Simulation summary

Crystal; Space group; Case; Theory; Remark; Result
marcasite-type osmium ditelluride; -; F_Te center, optimal growth conditions for forming the defect; r2SCAN with HSE06 band edges; further charges may be stable; "formation energy at the VBM for charge state +1 2.77 eV; formation energy at the VBM for charge state 0 3.14 eV; formation energy at the VBM for charge state -1 3.70 eV"
TaPt3; Pmmn; (010) surface, ending in 2 Pt over TaPt; DFT-r2SCAN; -; work function φ 5.10 eV
InAl7N8; Cm; interstitial N; r2SCAN with HSE06 band edges; -; "(0/−1) level relative to the valence band maximum 2.60 eV; (0/−1) level's depth below the conduction band minimum 1.93 eV"
SbAsO4; P21/m; Sn on Sb's site; DFT-HSE06; -; "(+1/0) level relative to the valence band maximum 1.46 eV; (+1/0) level's depth below the conduction band minimum 3.24 eV; (0/−1) level relative to the valence band maximum 1.93 eV; (0/−1) level's depth below the conduction band minimum 2.78 eV"
yttrium gallium oxide Y4Ga2O9; P21/c, #14; Zr_Y center, 4e site at (0.27, 0.1, 0.8), most favorable growth conditions for the defect; r2SCAN with HSE06 band edges; further charges may be stable; energy of defect formation with the Fermi level at the gap centre -0.36 eV
monoclinic zirconia; P21/c, #14; Zr_i center; r2SCAN with HSE06 band edges; further charges may be stable; "zero-phonon line for hole capture in charge state +3 2.81 eV; dFC (hole capture, initial charge state +3) 0.81 eV; mean phonon energy Eph for capture of a hole by the +3 charge state 71 meV; lower bound on the Huang–Rhys factor S for hole capture in charge state +3 11.4; classical NMP hole-capture barrier (initial charge state +3) 1.24 eV; peak emission energy Eem for hole capture at charge +3 (if radiative) 2.00 eV"
Mn-Co-Sn compound Mn2CoSn; Imm2, #44; (011) slab, Mn-terminated, with Co beneath; DFT-r2SCAN; -; work function φ 3.62 eV
Sr-Pt-Al compound Sr3Pt4Al4; I-43m, #217; (110) slab, terminated by a half layer of Sr, with Pt beneath; DFT-r2SCAN; -; average surface stress (fxx + fyy)/2 (positive in tension) 0.5 N/m